First-principles data

anatase TiO2 (I41/amd) with Ta on 1.56% of the Ti sites (4.6×10²⁰ cm⁻³) (periodic array of neutral dopants, at the undoped r2SCAN lattice, no spin-orbit coupling) was studied in TASK on r²SCAN geometries (remark: the same calculation in HSE06 missed its lab check), where its EF relative to the VB edge equals 3.237 eV, its optical m* for n-type carriers equals 0.814 mₑ and its ωp (unscreened) equals 0.880 eV.